Simulation summary

MoGeAs in C2/m, no. 12 / DFT (r2SCAN) / mass density 8.00 g cm⁻³ / decomposition energy ΔE$_{d}$ (compound minus competing phases) 55 meV atom⁻¹ / cohesive energy of the solid 4.29 eV atom⁻¹ / N(E$_{F}$) 0.11 per eV per atom